1. 4H-elemental silver, ε_[0001] = -2%, uniaxial: mBEEF average DOS within approximately ±0.2 eV of the Fermi level 0.268 states/eV per atom, mean Fermi velocity ⟨vF⟩ 14.19 10⁵ m/s
2. Nb2PtS6 (C2/m), pressure: 3 GPa: GFN1-xTB (tight binding) average DOS within approximately ±0.2 eV of the Fermi level 0.353 states/eV per atom
3. NiPdSi (P4/nmm), with the lattice vectors of PdNiGe: vdW-DF2 average DOS within approximately ±0.2 eV of the Fermi level 0.210 states/eV per atom
4. AlZn3Ba4 (Pmm2), under +1.5% shear between [100] and [001]: r²SCAN average DOS within approximately ±0.2 eV of the Fermi level 0.706 states/eV per atom, ΔE vs. the undeformed cell 0.104 meV atom⁻¹, shear stress 0.098 GPa
5. FeMn3Pt4 (I4/mmm), with the lattice vectors of Ni4Mn3Fe: GGA-PBEsol average DOS within approximately ±0.2 eV of the Fermi level 1.233 states/eV per atom, spin polarization around the Fermi energy 20.24 %, Hill-averaged shear modulus GH 166.9 GPa, Hill-averaged Young's modulus 449.6 GPa, elastic tensor component C11 624.4 GPa, elastic tensor component C12 428.1 GPa
6. AlB2-type titanium diboride, under +2.25% shear between [1-100] and [11-20]: GGA-PBEsol average DOS within approximately ±0.2 eV of the Fermi level 0.129 states/eV per atom, ΔE vs. the undeformed cell 4.015 meV atom⁻¹, shear stress 6.814 GPa
7. CuPd2Ta (P4/mmm), with the lattice vectors of TaAu2Cu: M06-SX average DOS within approximately ±0.2 eV of the Fermi level 0.339 states/eV per atom, mean Fermi velocity ⟨vF⟩ 8.478 10⁵ m/s
8. NiZrSi3 (Cmmm), pressure: 12 GPa: GGA-PBEsol average DOS within approximately ±0.2 eV of the Fermi level 0.205 states/eV per atom